First-principles data

the gas-phase dissociative ionization e⁻ + SiCl(NH2) → Si(NH2) + Cl⁺ + 2 e⁻ by CCSD(T)//ωB97X-D3(BJ) (remark: not checked against measurements) => thermochemical threshold at 0 K 17.37 eV
HI on partially silylated alpha-cristobalite SiO2(101) with 2.4 OSiMe3 and 2.4 OH per nm², coverage 0.61 × 10¹⁴ cm⁻², molecular state by rev-vdW-DF2//r2SCAN+rVV10 (remark: not checked against measurements; one of several forms of this termination) => adsorption energy (negative if bound) -0.31 eV
gas-phase dissociative ionization e⁻ + TiCpH3 → TiH3 + Cp⁺ + 2 e⁻ by r2SCAN-D4//ωB97X-D3(BJ) (remark: not checked against measurements) => thermochemical threshold at 0 K 12.17 eV
Si(100)-(2×1):H with one H per dimer atom, reaction Si-H* + SiH3Me → Si-SiH2Me* + H2 (SiH3Me = methylsilane), lateral cell area 1.18 nm², under 10 Pa of gas by transition-state theory on rev-vdW-DF2//r2SCAN+rVV10 (remark: this method missed its lab check on sticking probabilities; with estimated vibrations) => base-10 logarithm of the unimolecular rate constant from the adsorbed state in s⁻¹ at 250 °C -8.5
amorphous mixed oxide of indium, gallium and zinc in the atomic proportions 1:2:1, Ga atom (bonded to 4 O; to 5 O without the defect; 2.42 Å from the defect) at an O vacancy holding two H (charge +2; as one H on metal and a hydroxyl; the missing O was bonded to 1 Ga and 3 Zn; nearest metals Zn at 1.8 Å, Zn at 1.9 Å, Zn at 2.1 Å, Ga at 2.4 Å and In at 3.4 Å) by LAK on r2SCAN geometries (remark: such values missed their lab check; a learned potential made the glass) => C_Q(⁷¹Ga) 28.1 MHz
substitutional N on the O site in amorphous In-Zn-O (In:Zn = 5:1), O site, d(O–In) = 2.08, 2.13, 2.17, 2.27 Å in the pristine structure by DD-PBE0 (remark: a learned potential made the glass; not checked against measurements, and a related check on crystals missed; one site in one model) => Ec − ε(+/-) 0.83 eV, ε(+/-) − Ev 1.55 eV
β-Si3N4 in P63/m, oxygen–hydrogen defect pair (O(i)–H(i)), net magnetization 1 μB (q = 0), 0 μB (q = -1), metastable geometry for q = 0 by HISS + one-dimensional multiphonon theory with HSE06 coupling (remark: one charge is never the lowest (negative U); from an extrapolated curve; near or past the s-wave limit, so it only shows fast capture; such values missed their lab check badly, and real capture can be far faster) => direct multiphonon hole capture cross-section at 300 K, charge state -1 1.8e-13 cm²
HfSiO4 in I41/amd, fluorine substitutional on oxygen (F(O)), charge +1, atom: Hf with 7 O at 2.03 to 2.29 Å and 1 F at 2.28 Å, 2.3 Å from the defect by r2SCAN ΔSCF (remark: such values missed their lab check, which had only other elements; the frozen core may make Hf's shifts 10 to 20% too large) => change in hafnium 4f binding energy from its perfect-crystal value 0.58 eV, initial-state component of the hafnium 4f XPS chemical shift, referenced to the defect-free host 0.58 eV, screening contribution to the Hf 4f binding-energy shift with respect to the pristine crystal 0.00 eV
K-substituted m-phase ZrO2 (P21/c) with a K cation fraction of 6.25% and a compensating O-vacancy fraction of 4.69%, cell and ions relaxed to zero stress, single Zr30K2O61 SQS cell by HSE06 => tr(ε^S)/3 (static, relative) 19.2, lowest principal static dielectric constant at constant strain 16.4, intermediate principal static dielectric constant (strain-clamped) 20.4, largest principal static dielectric constant at fixed strain 20.8
W(110) surface alloy with 25 at.% In in the outermost layer by r2SCAN+rVV10 (remark: the added element's arrangement is assumed) => workfunction 4.7 eV
amorphous InGaZnO4 of low density (4.75 g/cm³), O atom (bonded to 1 In and 2 Zn; 3.26 Å from the defect) at an O vacancy holding one H (charge +1; as H on metal; the missing O was bonded to 1 In, 1 Ga and 1 Zn; nearest metals Zn at 1.8 Å, Ga at 2.2 Å, In at 2.2 Å, Ga at 3.2 Å and Zn at 3.7 Å) by r²SCAN (remark: such values missed their lab check; a learned potential made the glass) => C_Q(¹⁷O) 5.68 MHz, quadrupolar asymmetry 0.37
WSi2 (C11b), (103)[010] symmetric tilt GB, As on Si site, one solute per 1.00 nm² of boundary area by GGA-PBEsol (remark: not checked against measurements) => solute segregation energy to the energetically preferred site from a substitutional site in bulk WSi2 (negative if bound) -0.31 eV